Simulation summary

According to r2SCAN+rVV10//rev-vdW-DF2, NH decomposition (NH* → H* + N*) over Rh(211) already covered by 9.4 NH per nm² (in-plane cell area 1.07 nm²) (remark: the same calculation in rev-vdW-DF2 missed its lab check on clean surfaces' barriers; the slab's lower magnetic state isn't used) has a reaction barrier measured from the adsorbed reactant of 0.72 eV and a transition-state destabilization relative to the clean surface, both energies referenced to the gas (positive = less stable) of 0.99 eV.